Calculated properties

Compound; Space group; Case; Method; Remark; Electron effective mass [m_e]
Al4P3Bi; I-42m; -; r2SCAN+D4; -; 0.25
C14H14Br2N2OZn; No. 2; -; r2SCAN+D3(BJ)-ATM; doubtful; 6.22
CaCdOS; No. 186; under uniaxial strain of +1.5% in the [0001] direction, other dimensions fixed; r2SCAN; -; 0.29
LiGaSTe; No. 9; -; HSE06; doubtful; 0.30
delafossite ScCuO2; No. 166; -; PBEsol; -; 0.66
Rb2CdGeSe4; No. 82; under +1.5% shear between [100] and [001]; SOGGA11; -; 0.71
AlAsSiS; P3m1; -1% biaxial strain in the (0001) plane; rev-vdW-DF2; -; 0.49
Sc2SeTe2; R3m; +2.4% biaxial strain in the (0001) plane, other dimensions held; rev-vdW-DF2; -; 0.60
C6Cl4Se6Ru2; No. 12; under 2 GPa pressure; rVV10; -; 0.76
C30H12O4; No. 2; under 6 GPa pressure; HSE06+D3; doubtful; 1.92
Li2BaSiO4; No. 121; biaxial ε∥ = +1%, (100) plane; TASK; -; 0.79
CHF3; No. 173; under 8 GPa pressure; LDA; doubtful; 4.71
Cd5Zn2S6Se; No. 160; -; r2SCAN; -; 0.15
C2H9N4O4P; No. 9; under 2 GPa pressure; rVV10; doubtful; 3.82
Mg2TaN3; No. 15; uniaxial strain ε = -1.5% along [010]; HSE06; -; 0.57
SnGe6Se3Te4; No. 160; biaxial ε∥ = +1.5%, (0001) plane; r2SCAN; doubtful; 0.19
K2Cu2STe; No. 38; -; PBEsol; -; 0.33
M'-type LuTaO4; -; biaxial ε∥ = +1.5%, (010) plane; r2SCAN; -; 2.03
CaPb2Te3; No. 71; -; PBEsol; -; 0.15
tetradymite-type Bi2Se2Te; -; biaxial ε∥ = +4.5%, (11-20) plane; rev-vdW-DF2; -; 0.13
C4H5N3O5; No. 2; under 2 GPa pressure; HISS; -; 3.73
C8H21NO4Se; P-1; -; rVV10; doubtful; 2.15
C10H8As3O6V; No. 5; -; LDA; -; 1.04
In2Al3BN6; No. 146; -; r2SCAN; -; 0.29
YGeTaO6; P312; -1% biaxial strain in the (0001) plane; LDA; -; 0.64
Mg4SnSe5; No. 166; -; r2SCAN; -; 0.29
RbAlSe2O8; No. 164; under 12 GPa pressure; PBEsol; -; 0.52
C5H8N4O4; No. 9; under 2 GPa pressure; r2SCAN+D3(BJ); -; 3.62
Ba2BiSbO6; C2/m; -; PBEsol; doubtful; 0.35
ZrTi2Pt3Si3; P3m1; +2% biaxial strain in the (0001) plane, other dimensions held; r2SCAN; -; 0.54
Cd5HgSTe5; Pmm2; -; WC; -; 0.03
Cs2Ca2AsSb; No. 99; using the Cs2Sr2AsSb cell parameters; SCAN+rVV10; -; 0.23